We ran r2SCAN+rVV10 on a surface Si atom (bonded to 4 Ti and 2 Si, and to Si of the adsorbate; level with the adsorbate-free surface's top heavy atom; one of 2 alike) beside intact adsorbed SiCl2 on bare C54-TiSi2(001) (coverage 0.64 per nm²) (remark: the thin slab distorts; the surface is metastable, as it has a lower form; at best metastable, as a reacted form is lower) and found that its shortest Si-Ti bond distance is 2.53 angstrom, its largest bond length d(Si–Ti) is 3.03 angstrom, its bonded Si–Si distance is 2.55 angstrom and its Si–Si(adsorbate) bond length is 2.24 angstrom.